Computed values

crystal	symmetry	functional	result
Ca3PdBi3	C2/m, No. 12	r2SCAN+rVV10	density of states at the Fermi energy including spin-orbit interaction 0.38 per eV per atom
MgNiPtIn	F-43m	r2SCAN meta-GGA	density of states at the Fermi energy including spin-orbit interaction 0.50 per eV per atom
Na2CeHfTe4	P2/m, No. 10	r2SCAN+rVV10	density of states at the Fermi energy including spin-orbit interaction 0.49 per eV per atom
NiCu8Au2	C2/m	r2SCAN meta-GGA	density of states at the Fermi energy including spin-orbit interaction 0.35 per eV per atom
Sc3HfZr4N8	R-3m, No. 166	r2SCAN meta-GGA	density of states at the Fermi energy including spin-orbit interaction 0.24 per eV per atom; E_coh with spin-orbit coupling 6.98 eV atom⁻¹
Au5Zn3	P4/mmm, No. 123	r2SCAN meta-GGA	density of states at the Fermi energy including spin-orbit interaction 0.23 per eV per atom
alpha-NaHg	-	r2SCAN meta-GGA	density of states at the Fermi energy including spin-orbit interaction 0.35 per eV per atom
filled skutterudite BaFe4Sb12	-	r2SCAN meta-GGA	density of states at the Fermi energy including spin-orbit interaction 0.34 per eV per atom
LaPt2Al3	P6/mmm	r2SCAN meta-GGA	density of states at the Fermi energy including spin-orbit interaction 0.51 per eV per atom; E_coh with spin-orbit coupling 5.18 eV atom⁻¹
Pt3Ge4	R-3m, No. 166	r2SCAN meta-GGA	density of states at the Fermi energy including spin-orbit interaction 0.30 per eV per atom
Rh12Ir3Cu	P4/mmm, No. 123	r2SCAN meta-GGA	density of states at the Fermi energy including spin-orbit interaction 1.16 per eV per atom; E_coh with spin-orbit coupling 5.38 eV atom⁻¹
HfTiMoZn	P4mm, No. 99	r2SCAN meta-GGA	density of states at the Fermi energy including spin-orbit interaction 0.86 per eV per atom